{"compound": "bare monoclinic HfO2(-111)", "system": "surface O atom (bonded to H and 2 Hf; 0.1 Å above the adsorbate-free surface's top heavy atom) beside reacted EtCOOH (split into C3H5O2 (on Hf) and H (on O)), coverage 0.76 per nm²", "method": "r2SCAN ΔSCF on r2SCAN+rVV10 geometries", "remark": "its lab check passed, but had no case like this; other products may be lower", "binding energy Eb of the oxygen 1s level with respect to the vacuum level of the surface without adsorbates (calibrated to one measured line) [eV]": 537.24, "XPS chemical shift of O 1s from the substrate component [eV]": 1.75, "O 1s XPS shift due to initial-state effects, measured from the substrate's own peak [eV]": 0.53, "final-state (screening) contribution to the O 1s binding energy shift from the substrate line [eV]": 1.22}
{"compound": "hydroxylated α-Al2O3(0001) (15.3 bridging OH/nm²)", "system": "O atom (in C4H10AlO3; bonded to 2 O) of the adsorbed product of the step O-AlEt2* + O3 → O-AlEt(CH2CH2-OOOH)* (earlier: AlEt3 monomer binds at O-H and loses Et as C2H6), adsorption density 0.73 nm⁻²", "method": "PBEsol ΔSCF on r2SCAN+rVV10 geometries", "remark": "its lab check passed, but had no case like this; the product may have lower forms; less sure, as electrons probably drifted into a level that the hole pulls down", "binding energy Eb of the oxygen 1s level with respect to the vacuum level of the surface without adsorbates (calibrated to one measured line) [eV]": 539.03, "XPS chemical shift of O 1s from the substrate component [eV]": 4.69}
{"compound": "OH-terminated amorphous SiO2 (4.1 OH nm⁻²)", "system": "surface O atom (bonded to Si, and to Ru of the adsorbate; 0.5 Å below the adsorbate-free surface's top heavy atom; one of 2 alike) beside the adsorbed product of the step O-H* + O-Ru(C5H5)* → (O)2Ru* + CpH (earlier: RuCp2 binds at O-H and loses Cp as CpH), adsorption density 0.69 nm⁻²", "method": "r2SCAN ΔSCF on r2SCAN+rVV10 geometries", "remark": "its lab check passed, but had no case like this; one small patch, and a learned potential made the glass; the surface is metastable, as it has a lower form; the product may have lower forms", "binding energy Eb of the oxygen 1s level with respect to the vacuum level of the surface without adsorbates (calibrated to one measured line) [eV]": 536.98, "XPS chemical shift of O 1s from the substrate component [eV]": -1.22, "O 1s XPS shift due to initial-state effects, measured from the substrate's own peak [eV]": -0.51, "final-state (screening) contribution to the O 1s binding energy shift from the substrate line [eV]": -0.71}
{"compound": "OH-terminated m-ZrO2(-111) (4.5 bridging OH nm⁻²)", "system": "surface O atom (bonded to H and Zr; accepting an H bond from N; 0.4 Å above the adsorbate-free surface's top heavy atom) beside intact adsorbed benzotriazole, adsorption density 0.75 nm⁻²", "method": "HSE06 ΔSCF on r2SCAN+rVV10 geometries", "remark": "its lab check passed, but had no case like this; at best metastable, as a reacted form is lower; a bond of the surface opens", "binding energy Eb of the oxygen 1s level with respect to the vacuum level of the surface without adsorbates (calibrated to one measured line) [eV]": 535.95, "XPS chemical shift of O 1s from the substrate component [eV]": 1.32}
{"compound": "hydroxylated wurtzite ZnO(10-10) with 3.0 terminal OH, 3.0 bridging OH and 3.0 H2O per nm²", "system": "surface O atom (bonded to 2 H; accepting an H bond from O, donating an H bond to O, donating an H bond to S; 0.7 Å above the adsorbate-free surface's top heavy atom) beside reacted EtSH (split into C2H5S (on Zn) and H2O (with OH from the slab, with no bond to the surface)), adsorption density 0.75 nm⁻²", "method": "HSE06 ΔSCF on r2SCAN+rVV10 geometries", "remark": "its lab check passed, but had no case like this; other products may be lower", "binding energy Eb of the oxygen 1s level with respect to the vacuum level of the surface without adsorbates (calibrated to one measured line) [eV]": 536.89, "XPS chemical shift of O 1s from the substrate component [eV]": 1.94}
{"compound": "hydroxylated anatase TiO2(001), with 4.7 terminal OH per nm²", "system": "surface O atom (bonded to H and Ti, and to Mo of the adsorbate; donating an H bond to O; 0.1 Å above the adsorbate-free surface's top heavy atom) beside intact adsorbed MoOCl4, coverage 0.78 per nm²", "method": "PBEsol ΔSCF on r2SCAN+rVV10 geometries", "remark": "its lab check passed, but had no case like this; the real surface's full reconstruction is left out", "binding energy Eb of the oxygen 1s level with respect to the vacuum level of the surface without adsorbates (calibrated to one measured line) [eV]": 536.52, "XPS chemical shift of O 1s from the substrate component [eV]": 0.83}
{"compound": "hydroxylated bixbyite In2O3(111), with 3.4 bridging OH per nm²", "system": "surface O atom (bonded to In, and to Si of the adsorbate; 0.6 Å above the adsorbate-free surface's top heavy atom) beside the adsorbed product of the step O-H* + SiH2(NEt2)2 → O-SiH2(NEt2)* + HNEt2, coverage 0.56 per nm²", "method": "HSE06 ΔSCF on r2SCAN+rVV10 geometries", "remark": "its lab check passed, but had no case like this; the product may have lower forms", "binding energy Eb of the oxygen 1s level with respect to the vacuum level of the surface without adsorbates (calibrated to one measured line) [eV]": 534.50, "XPS chemical shift of O 1s from the substrate component [eV]": 0.68}
{"compound": "bare Ru(0001) slab", "system": "O atom (in CO; bonded to C) of the adsorbed product of the step W(CO)6 → W(CO)5* + CO*, adsorption density 0.99 nm⁻²", "method": "PBEsol ΔSCF on r2SCAN+rVV10 geometries", "remark": "its lab check passed, but had no case like this; the product may have lower forms", "O 1s core-level binding energy relative to EF (calibrated against one experimental peak) [eV]": 531.76}